Computed values

1. BaPdSe$_{2}$ (space group Cmcm): r2SCAN+rVV10 Ba-projected mean phonon frequency 75 cm-1, Pd-projected mean phonon frequency 140 cm-1, Se-projected mean phonon frequency 137 cm-1
2. Bi$_{4}$La$_{2}$O$_{9}$ (space group C2): r²SCAN mean atomic volume 16.9 Å³ per atom
3. CsKS$_{2}$SeSi (space group C2/m): r2SCAN+rVV10 Cs-projected mean phonon frequency 59 cm-1, K-projected mean phonon frequency 101 cm-1, Si-projected mean phonon frequency 379 cm-1, Se-projected mean phonon frequency 120 cm-1, S-projected mean phonon frequency 226 cm-1
4. Cd$_{2}$P$_{3}$SbSn$_{2}$ (space group C2): r2SCAN + spin-orbit coupling (remark: The undoped crystal's own electrons and holes change the coefficient by 10 μV/K or more up to 10¹⁸ per cm³ at 600 K and up to 10¹⁹ at 900 K, and the second set's often at heavier doping and lower temperature too. Those values, of which some even have their sign reversed, hang on the gap, and on giving electrons and holes the same relaxation time. r2SCAN usually makes a gap too narrow. HSE06 gives these bands a gap of 0.79 eV) undoped Seebeck coefficient at room temperature -543 μV K⁻¹, undoped Seebeck coefficient at 600 K -270 μV K⁻¹, undoped Seebeck coefficient at 900 K -172 μV K⁻¹
5. B2 CdTm: r²SCAN median phonon energy weighted by contribution to the resistivity at 77 K 9.4 meV
6. ordered MgTe$_{0.75}$S$_{0.25}$ (space group Pmm2): r2SCAN and r2SCAN+rVV10 (remark: signs depend on the cell's orientation) r$_{13}$^ion 0.38 pm/V, r$_{51}$^ion 0.50 pm/V, r$_{42}$^ion -0.51 pm/V, r$_{23}$^ion -0.69 pm/V, r$_{33}$^ion -0.08 pm/V
7. As$_{4}$Ga$_{4}$SZn (space group R3m), at 300 kelvin: r²SCAN lattice thermal conductivity (κ$_{l}$) along [100] 22 W/m·K, κ$_{L}$,b 22 W/m·K, c-axis phonon thermal conductivity k$_{ph}$ 17 W/m·K
8. GeIn$_{2}$Te (space group I-42d), electrons as charge carriers: HSE06 + spin-orbit coupling (PF/τ)_max (300 K) 0.65 ×10¹⁰ W/(m K² s), (PF/τ)_max (600 K) 1.8 ×10¹⁰ W/(m K² s), (PF/τ)_max (900 K) 4.3 ×10¹⁰ W/(m K² s)
9. In$_{2}$O$_{7}$Zn$_{4}$ (space group P6$_{3}$/mmc): r²SCAN % change in a per 1% change in cell volume 0.29, percent change in lattice parameter c per 1% change in volume 0.42
10. AuCr$_{2}$Se$_{4}$ (space group Fd-3m): r²SCAN Au-projected mean phonon frequency 69 cm-1, Cr-projected mean phonon frequency 206 cm-1, Se-projected mean phonon frequency 156 cm-1
11. lanthanum oxyorthosilicate (space group C2/c), at 600 kelvin: r²SCAN lattice thermal conductivity (κ$_{l}$) along [100] 1.1 W/m·K, κ$_{L}$,b 1.2 W/m·K, c-axis phonon thermal conductivity k$_{ph}$ 1.3 W/m·K
12. 2H-tungsten diselenide, electrons as charge carriers: HSE06 + spin-orbit coupling (PF/τ)_max (300 K) 17 ×10¹⁰ W/(m K² s), (PF/τ)_max (600 K) 54 ×10¹⁰ W/(m K² s), (PF/τ)_max (900 K) 90 ×10¹⁰ W/(m K² s)
13. GeP (space group R3m), at 300 K: r2SCAN+rVV10 lattice thermal conductivity 48 W/m·K, lattice thermal conductivity κ$_{l}$ in the absence of isotopic disorder 61 W/m·K, lattice thermal conductivity at a grain size of 100 nm 17 W/m·K, phononic thermal diffusivity 29 mm²/s, volumetric specific heat at constant volume 1.66 MJ/(m³ K), heat-capacity-weighted anharmonic linewidth (% of frequency) 0.30
14. HgMgP$_{4}$Sn$_{2}$ (space group I-4): r2SCAN+rVV10 and r2SCAN elastic constant C$_{16}$ -1.0 GPa
15. ferroelectric LiTaO3 (space group R3c), electrons: HSE06 + spin-orbit coupling Seebeck coefficient α for a doping density of 1e+18/cm³ at 900 K -813 μV K⁻¹, Seebeck coefficient α for a doping density of 1e+19/cm³ at 900 K -614 μV K⁻¹, Seebeck coefficient α for a doping density of 1e+20/cm³ at 900 K -417 μV K⁻¹, Seebeck coefficient α for a doping density of 1e+21/cm³ at 900 K -221 μV K⁻¹
16. As$_{2}$CaGa$_{2}$O$_{7}$ (space group R32): r²SCAN electron polaron coupling constant α 5.36, binding energy of the electron polaron 276 meV, average ħω_LO 47 meV